First-principles data

Formula	Space group	Functional	Remark	Result
C4H6N4O7	P-1, #2	HSE06	-	computed minimum vertical gap between the valence and conduction bands 3.46 eV; computed E_gap with SO coupling 3.46 eV
SrZn3Ga	I4mm	r²SCAN	-	C11 113 GPa; C12 15.2 GPa; C13 46.2 GPa; C33 86.3 GPa; C44 35.8 GPa; C66 23.8 GPa
La2Pd4InSn	P-3m1, #164	r²SCAN	metallic, and in good metals electrons carry most of the heat	B/G 2.78; longitudinal wave speed cL 3.89 km/s; vt 1.92 km/s; average speed of sound 2.15 km/s; Debye temperature 228 K; amorphous limit of the lattice thermal conductivity 0.55 W/(m·K)
KVO(PO4)	P2_12_12_1, #19	r2SCAN+U	-	C44 25.4 GPa; C55 23.1 GPa; C66 24.0 GPa